Simulation summary

T-yttrium tantalate, Ta self-interstitial (Ta_i) by r²SCAN with HSE06 band edges (remark: further charges may be stable) => unpaired-electron count n_unp at a net charge of +5 0.00, unpaired-electron count n_unp at a net charge of +4 1, unpaired-electron count n_unp at a net charge of +3 0.00, unpaired-electron count n_unp at a net charge of +1 0.00, unpaired-electron count n_unp at a net charge of 0 1, unpaired-electron count n_unp at a net charge of -1 0.00
Sr4BiI5 (C2/m, monoclinic), Bi self-interstitial (Bi_i), Δμ at the growth limit of lowest defect ΔH_f by r²SCAN+rVV10 with HSE06 band edges (remark: further charges may be stable) => E_f(q = +3, E_F = E_VBM) 1.16 eV, E_f(q = +2, E_F = E_VBM) 0.90 eV, E_f(q = +1, E_F = E_VBM) 1.47 eV, E_f(q = 0, E_F = E_VBM) 2.62 eV, E_f(q = -1, E_F = E_VBM) 2.81 eV, E_f(q = -2, E_F = E_VBM) 4.67 eV
SrAl2S4 (Cccm), (023) surface, ending in AlS over S, from the bulk band edges by hybrid DFT (HSE06) => conduction band minimum below the vacuum level 1.95 eV
Cd2ZnTe3 (Cc, monoclinic), In dopant on a Cd site (In_Cd), Wyckoff position 4a (0.0, 0.25, 0.5) by r²SCAN+rVV10 with HSE06 band edges (remark: further charges may be stable) => unpaired-electron count n_unp at a net charge of +1 0.00, unpaired-electron count n_unp at a net charge of 0 1
rutile GeO2 (P42/mnm), F on O's site next to Sb on Ge's site by DFT (r2SCAN) => charge-state transition level (2+/0) referenced to the VBM 2.43 eV
AuOF (R-3, rhombohedral), S dopant on a F site (S_F), chemical potentials set by the host's decomposition products by r²SCAN with HSE06 band edges => E_f(q = +1, E_F = E_VBM) 4.36 eV, E_f(q = 0, E_F = E_VBM) 5.70 eV, E_f(q = -1, E_F = E_VBM) 8.77 eV
InGaZnO4 (IGZO) (P2/m, monoclinic), defect pair of a Mg dopant on a Zn site and a Sn dopant on a Ga site (Mg_Zn–Sn_Ga), ordered alloy by PBE0 => binding energy E_b for (Mg_Zn–Sn_Ga)^• from Mg_Zn^× + Sn_Ga^• (positive = bound) -0.01 eV
ScFeB4 (Pbam, orthorhombic), neutral B vacancy (V_B), 4h position, fractional coordinates 0.11, 0.55, 0.5, under boron-rich conditions by DFT (r2SCAN) => E_f 1.90 eV
TbCo3B2 (P6/mmm), (11-20) surface, ending in half a plane of Co over TbCoB2 by DFT (r2SCAN) => surface energy 2.82 J/m2
(20-1) Tc2P3 surface (C2/m, monoclinic), TcP termination above TcP by DFT (r2SCAN) => WF 4.26 eV
NaSmSe2 (R-3m, rhombohedral), Na on the Sm site (Na_Sm), Δμ at the growth limit of lowest defect ΔH_f by r²SCAN+rVV10 with HSE06 band edges (remark: further charges may be stable) => E_f(q = 0, E_F = E_VBM) 1.81 eV, E_f(q = -1, E_F = E_VBM) 1.93 eV, E_f(q = -2, E_F = E_VBM) 2.56 eV
beta-tellurium dioxide (Pbca, orthorhombic), O vacancy (V_O), Wyckoff position 8c at (0.21, 0.08, 0.67) by hybrid DFT (HSE06) (remark: further charges may be stable) => charge-state transition level (2+/0) referenced to the VBM 1.68 eV, charge-state transition level (2+/0) under the CBM 1.62 eV